Within LAK on r2SCAN geometries, an O atom (bonded to 2 In and 1 Ga; to 3 In and 1 Ga without the defect; 2.63 Å from the defect) at an O vacancy holding two H (charge 0; as two H on metals; the missing O was bonded to 2 In, 1 Ga and 1 Zn; nearest metals In at 2.0 Å, Ga at 2.3 Å, In at 2.5 Å, Zn at 2.5 Å and Zn at 3.4 Å) in InGaZnO<sub>4</sub> in a low-density amorphous state at 4.75 g/cm³ (remark: such values missed their lab check; a learned potential made the glass) is found to have a quadrupole coupling C_Q of ¹⁷O of 4.88 MHz.